{"compound": "GaN", "system": "Mn–Ge complex (Mn(Ga)–Ge(Ga)), charge +1, spin 2, about C1 symmetry, nucleus: N with 1 Mn at 1.92 Å and 3 Ga at 1.97 Å, 1.92 Å from the atom with the most spin", "method": "r²SCAN on HSE06 geometries", "remark": "in a test radical the isotropic part was over 25% off the all-electron value", "¹⁴N isotropic hyperfine coupling constant [MHz]": -2.39, "¹⁴N dipolar HFCC A_dip (A∥ = A_iso + 2A_dip) [MHz]": -1.55}
{"compound": "wurtzite AlN", "space_group": "P63mc", "system": "B on Al's site next to Zr on Al's site, charge 0, spin 1/2, about C1 symmetry, nucleus: N with 3 Al at 1.86 to 1.87 Å and 1 Zr at 2.11 Å, 2.11 Å from the atom with the most spin", "method": "PBEsol on HSE06 geometries", "¹⁴N isotropic hyperfine coupling constant [MHz]": -1.55, "¹⁴N dipolar HFCC A_dip (A∥ = A_iso + 2A_dip) [MHz]": 1.63, "¹⁴N quadrupole coupling constant e²qQ/h [MHz]": -0.58, "Voronoi spin population of the atom [electrons]": 0.043}